DFT results

formula; symmetry; functional; remark; result
LaYCu4; Immm; r2SCAN meta-GGA; -; "spectral width of the hyperbolic regime 0.00 eV; mean ε2 over 800–2500 nm (interband only, no Drude term) 51"
ScS; P6_3/mmc; r2SCAN meta-GGA; -; "ε″ (interband, 3 eV) 1.3; ε″ (interband, 5 eV) 5.5"
Rh4Zn3Ga; I4/mmm; r2SCAN meta-GGA; metallic, and in good metals electrons carry most of the heat; "Pugh ratio (K/G) 2.20; longitudinal acoustic velocity 5.54 km/s; transverse speed of sound 2.95 km/s; average sound speed v_avg 3.29 km/s; Debye temperature 413 K; minimum lattice thermal conductivity κ_min 1.1 W/(m·K)"
MgGeF6; Fm-3m; r2SCAN meta-GGA; -; "Vzz(Mg) 0.00 ×10²¹ V/m²; Vzz(Ge) 0.00 ×10²¹ V/m²; Vzz(F) 16.0 ×10²¹ V/m²; ηQ(F) 0.00"